Calculated properties

ωB97M-V//r2SCAN+rVV10 gives tris(dimethylamino)silane adsorbed on a full inhibitor layer of (dimethylamino)trimethylsilane (bound by SiMe3(NMe2) + H* → SiC3H9* + C2H7N; 2.8 per nm²) on a-SiO₂ slab with 4.1 surface OH per nm² (1.45 nm² of surface per supercell) (remark: not checked against measurements; one patch of a glass that a learned potential made; the slab has a lower form) a molecular adsorption energy (negative if bound) of -0.73 eV.